GGA-PBEsol gives the Nb-Co-Ni-Cu compound Nb4Co3Ni3Cu2 (Pm) (+0.8% biaxial strain parallel to (001)) a calculated band-gap energy of 0.00 eV.
GGA-PBEsol gives β-nickel oxalate a magnetic moment per atom of 0.00 Bohr magnetons per atom.